[r²SCAN] LaGa2 in P6/mmm, -3.6% biaxial strain in the (11-20) plane: density of states within about 0.2 eV of the Fermi energy = 0.462 states/eV per atom, average v_F = 5.116 10⁵ m/s, elastic strain energy = 34.66 meV per atom, average of the two in-plane principal stresses (tension taken as positive) = -6.732 GPa
[PET-MAD-S 1.6 (machine-learned potential)] tetragonal AgCu2Cl4 in P-42m, tetragonal: ΔH_f = -0.65 eV per atom
[v2-sregTM] cubic PdCl2 in Pa-3, cubic: density of states within about 0.4 eV of the Fermi energy = 0.648 states/eV per atom
[LDA] tetragonal CuNi5Zn2 in I4/mmm, tetragonal, on the lattice of CuNi5Al2: density of states within about 0.2 eV of the Fermi energy = 1.123 states/eV per atom, largest atomic spin magnetic moment = 0.000 μ_B
[r2SCAN+rVV10] orthorhombic FeC4O4 in Ibam, orthorhombic, +1% uniaxial strain along [100]: lattice parameter along the a axis = 6.681 angstrom, cell length b = 13.57 angstrom, c-axis lattice parameter = 5.423 angstrom, density = 2.268 g cm⁻³, mean NN distance = 1.223 angstrom, shortest O–X distance (X in the first shell) = 1.151 angstrom
[r²SCAN] α-YSF: Voigt–Reuss–Hill shear modulus = 61.01 GPa, VRH Young's modulus = 155.3 GPa, elastic stiffness constant C11 = 192.4 GPa, elastic stiffness constant C12 = 76.62 GPa, elastic stiffness constant C13 = 77.92 GPa
[HSE06] rhombohedral Sb4MnSe8 in R-3m, rhombohedral, +2.4% biaxial strain in the (0001) plane: calculated band gap = 0.00 eV
[HSE06+BSE] tetragonal CSe2 in P42/mnm, tetragonal: binding energy E_b of the lowest-energy direct exciton = 2.243 eV, lowest bright exciton energy = 2.601 eV
[r2SCAN+rVV10] LiMgPdSn-type CrFeCoGe, +1.6% biaxial strain in the (001) plane, other dimensions held: average v_F = 1.831 10⁵ m/s, spin polarization ratio near the Fermi energy = 94.54 %, largest atomic spin magnetic moment = 2.173 μ_B, element-resolved orbital moment for the most magnetic element = -0.012 μ_B, elastic strain energy = 7.718 meV per atom
[PET-OMAD-S (machine-learned potential)] orthorhombic ScAl2N3 in Amm2, orthorhombic: Voigt–Reuss–Hill shear modulus = 83.42 GPa, VRH Young's modulus = 218.3 GPa, isotropic Poisson ratio (VRH) = 0.309, longitudinal wave velocity of the polycrystalline aggregate = 9.209 km/s, speed of sound (shear waves, polycrystal) = 4.845 km/s, θ_D from elastic constants = 725.8 K
[HSE06] tetragonal Li2BaSiSe4 in I-42m, tetragonal: calculated minimum direct band gap = 2.876 eV; vs observed: band gap = 2.47 eV (tetragonal)
[r²SCAN] monoclinic ordered Hg0.5Zn0.5Te in Pm, monoclinic: average nearest-neighbor distance at the 4-coordinate Hg site = 2.831 angstrom